First-principles data

- Mg2(Se2O5)(SeO3) [No. 2]: r2SCAN hole effective mass at 13° from [1−10] 2.7 m₀, hole effective mass at 15° from [101] 16 m₀, hole effective mass at 26° from [10−1] 20 m₀
- GaH2P3O10 [No. 14]: r2SCAN effective hole mass parallel to b 19 m₀
- Na2In2ZrS6 [No. 12]: r2SCAN effective hole mass parallel to b 0.63 m₀, m_h* (14° from a*) 2.3 m₀, m_h* (14° from c) 5.0 m₀
- AuAsAt [No. 2]: r2SCAN+rVV10 hole effective mass at 28° from [110] 0.27 m₀, hole effective mass at 11° from [1−10] 0.48 m₀, m_h* (15° from c) 1.9 m₀
- Al9Si2O16(BO3) [No. 8]: r2SCAN hole eff. mass (c direction) 5.3 m₀, effective hole mass parallel to b 11 m₀
- Cs2KYAs2 [No. 72]: r2SCAN+rVV10 hole eff. mass (c direction) 0.53 m₀, a-axis hole effective mass 2.4 m₀, effective hole mass parallel to b 21 m₀
- Mg3O(OH)4 [No. 164]: r2SCAN+rVV10 hole effective mass in the ab plane 2.1 m₀
- CsSr2Cr2F11 [I4/mmm]: r2SCAN+U hole effective mass in the ab plane 43 m₀
- SmMoO4 [No. 15]: r2SCAN+U m_h* (11° from a*) 8.0 m₀, effective hole mass parallel to b 17 m₀, m_h* (11° from c) 18 m₀
- SrMnN2 [No. 64]: r2SCAN a-axis hole effective mass 0.60 m₀, effective hole mass parallel to b 2.8 m₀, hole eff. mass (c direction) 6.6 m₀
- K2ThBr2Cl4 [No. 139]: r2SCAN+rVV10 hole effective mass in the ab plane 4.7 m₀, hole eff. mass (c direction) 1.1 m₀
- TlMnTiCl6 [No. 9]: r2SCAN+U+rVV10 effective hole mass parallel to b 5.1 m₀, effective mass of holes at 10° to the a-axis 13 m₀
- K3ScP2 [No. 72]: r2SCAN+rVV10 hole eff. mass (c direction) 0.54 m₀, a-axis hole effective mass 1.6 m₀, effective hole mass parallel to b 19 m₀
- SrPbSiO4 [P212121]: r2SCAN effective hole mass parallel to b 1.4 m₀, hole eff. mass (c direction) 4.0 m₀, a-axis hole effective mass 9.4 m₀
- C2H14N2O6P2 [P21/c]: r2SCAN+rVV10 effective mass of holes at 4° to the a-axis 3.8 m₀, hole eff. mass (4° from ab-plane normal) 10 m₀, effective hole mass parallel to b 44 m₀
- Na3Ca2OsO6 [No. 12]: r2SCAN effective mass of holes at 4° to the a-axis 3.3 m₀, hole eff. mass (4° from ab-plane normal) 13 m₀, effective hole mass parallel to b 24 m₀
- NiVO(PO4)2 [No. 62]: r2SCAN+U effective hole mass parallel to b 2.5 m₀
- CaFe3F9 [No. 11]: r2SCAN+U hole effective mass at 22° from [10−1] 47 m₀
- MnFeV4O12 [C2]: r2SCAN+U a-axis hole effective mass 19 m₀, effective hole mass parallel to b 23 m₀, effective hole mass along the ab-plane normal 37 m₀
- CsTlMnCl4 [P21/m]: r2SCAN+U+rVV10 effective hole mass parallel to b 0.77 m₀, a-axis hole effective mass 13 m₀
- RbK(NH2)2 [No. 6]: r2SCAN+rVV10 a-axis hole effective mass 0.87 m₀, effective hole mass parallel to b 2.4 m₀, effective hole mass along the ab-plane normal 34 m₀
- BaCeNiS3 [No. 63]: r2SCAN a-axis hole effective mass 1.4 m₀, hole eff. mass (c direction) 3.5 m₀, effective hole mass parallel to b 9.1 m₀
- K2TlCd2F7 [I4/mmm]: r2SCAN hole effective mass in the ab plane 1.4 m₀
- PbCu4(SeO3)4Br2 [C2/c]: r2SCAN a-axis hole effective mass 12 m₀, effective hole mass parallel to b 48 m₀